Calculated properties

Within BEEF-vdW, In3CuSc3Si2 (P-62m) is found to have a D(E) averaged from about 0.2 eV below to about 0.2 eV above EF of 0.599 states/eV per atom.